r²SCAN predicts that Ni2PtSn (space group P4/mmm) has a permittivity at 633 nm (ε1) of -13 and a permittivity at 633 nm (ε2) of 30.